Within PET-OMAD-S (machine-learned potential), In<sub>5</sub>N<sub>4</sub>P in R3m is found to have an energy of formation of 0.05 eV/atom. Se at the As position in Al<sub>4</sub>N<sub>2</sub>PAs in P3m1 (1 of 4 replaced) was studied in rev-vdW-DF2, where its density of states within about 0.4 eV of the Fermi level equals 0.132 states/eV per atom. Within HISS, the (110) face of Fe<sub>3</sub>CoPt<sub>4</sub> in P4/mmm (film 7.6 angstroms in thickness) (remark: doubtful: the cells may be in different spin or electronic states, so their differences needn't come from the stated change) is found to have a work function of 4.71 eV. The (110) surface of Ti5Nb in Amm2 (7.8 Å film) was studied in PBEsol, where its work function equals 3.68 eV.